Simulation summary

formula  case  method  effective coordination number of Zn  mean bond length of Zn [Å]  effective coordination number of Mg  mean bond length of Mg [Å]  effective coordination number of Ti  mean bond length of Ti [Å]
wurtzite Zn0.67Mg0.33O with Ti on 2.08% of the cation sites and compensating vacancies on 2.08% of the cation sites  stress-free, one quasi-random Zn30Mg16TiO48 cell  r2SCAN+rVV10  4.0  1.969  4.0  1.963  3.9  1.837